hexagonal LaZn5 in P6/mmm, hexagonal by r2SCAN+rVV10 → net moment 0.00 μB per atom
monoclinic RbTlSe3 in P2_1/c, monoclinic by r2SCANh → net moment 0.00 μB per atom
triclinic Zn8Ti7SiN16 in P1, triclinic by DFT-PBEsol → net moment 0.00 μB per atom
monoclinic Ca2HgSe3 in C2/c, monoclinic by r2SCAN+rVV10 → net moment 0.00 μB per atom
tetragonal Co4Pt in I4/m, tetragonal by r2SCAN+rVV10 → net moment 1.61 μB per atom
monoclinic Cu16Zn8TiSn7S32 in Cm, monoclinic by r2SCANh → net moment 0.00 μB per atom
Mg16S15Cl in I-43m by r2SCANh → net moment 0.00 μB per atom
triclinic tetrasodium orthosilicate (Na4SiO4) in P-1, triclinic by DFT-r2SCAN → net moment 0.00 μB per atom
tetragonal Ca2Au2Hg in P4/mbm, tetragonal by r2SCAN+rVV10 → net moment 0.00 μB per atom
orthorhombic Mg5AgGa2 in Pbam, orthorhombic by DFT-r2SCAN → net moment 0.00 μB per atom
hexagonal barium magnesium niobate (Ba3MgNb2O9) in P6_3/mmc, hexagonal by DFT-r2SCAN → net moment 0.00 μB per atom
monoclinic Re2RhPt8 in C2/m, monoclinic by DFT-r2SCAN → net moment 0.00 μB per atom